1. SrCeCuSe2S (Cmcm): r2SCAN+rVV10 total magnetic moment per atom 0.00 μB per atom
2. cobalt iron chromium oxide CoFeCrO4 (P4122): r2SCAN+U Co 3d PDOS per atom integrated over occupied states 7.2, centre of gravity of the occupied Co 3d states with respect to the top of the valence band -2.95 eV, Fe 3d PDOS per atom integrated over occupied states 5.7, centre of gravity of the occupied Fe 3d states with respect to the top of the valence band -6.31 eV, Cr 3d PDOS per atom integrated over occupied states 4.1, centre of gravity of the occupied Cr 3d states with respect to the top of the valence band -2.34 eV